First-principles data

| crystal | symmetry | system | theory | result |
|---|---|---|---|---|
| Cs2PoCl2Br4 | I4/mmm | (101) surface, 12.5 Å film | HSE | mean distance to the nearest neighbour 2.918 Å; distance between the film's outermost nuclei 9.720 Å; shortest distance between two atoms 2.595 Å |
| RbMgAgTe2 | - | (100) film, about 9 Å thick, with Se for the outermost Te | GGA-PBEsol | mean distance to the nearest neighbour 2.882 Å; height between the outermost atoms 9.424 Å; distance from a replaced site to the nearest atom of the rest of the film 2.541 Å |
| magnesium nickel silicide Mg₂NiSi | P6₃/mmc | (101̄0) surface, film thickness 3.5 Å | r²SCAN | mean distance to the nearest neighbour 2.291 Å; distance between the film's outermost nuclei 2.696 Å; shortest distance between two atoms 2.048 Å |
| (112̄0)-oriented Ti₂PBi surface | P6₃/mmc | film thickness 3.6 Å | r²SCAN | mean distance to the nearest neighbour 2.494 Å; distance between the film's outermost nuclei 3.211 Å; shortest distance between two atoms 2.386 Å |
| Ta2Mo3 | P4/mmm | (001) surface, 8.0 Å film | r²SCAN | mean distance to the nearest neighbour 2.707 Å; distance between the film's outermost nuclei 6.160 Å; shortest distance between two atoms 2.686 Å |
| Ti₇Ni₆ intermetallic | R3̄m | (101̄1) surface, film thickness 12.3 Å | r²SCAN | mean distance to the nearest neighbour 2.472 Å; distance between the film's outermost nuclei 11.62 Å; shortest distance between two atoms 2.359 Å |
| scandium platinum telluride Sc₆PtTe₂ | P6̄2m | (101̄0) surface, film thickness 20.1 Å | r²SCAN | mean distance to the nearest neighbour 2.838 Å; distance between the film's outermost nuclei 18.11 Å; shortest distance between two atoms 2.601 Å |
| (101̄0)-oriented Y₃PBi₂ surface | P3̄m1 | film thickness 7.3 Å | GGA-PBEsol | mean distance to the nearest neighbour 2.928 Å; distance between the film's outermost nuclei 6.199 Å; shortest distance between two atoms 2.621 Å |